When a free-standing (001) film of 10 cation layers cut from rutile (P42/mnm) GeO2 (2×2 cell, with 4 HF taken up on each face per 78 Å² cell) is calculated with r2SCAN+rVV10 (remark: not checked against measurements), the ⟨dM–OH⟩ for 1-coordinate surface OH is 1.75 angstrom, the average Bader charge on surface OH species coordinated to 1 metal atom is -0.55 e, the average bond length of surface OH bridging 2 metal atoms is 1.94 angstrom and the mean Bader charge of surface μ_2-OH is -0.61 e.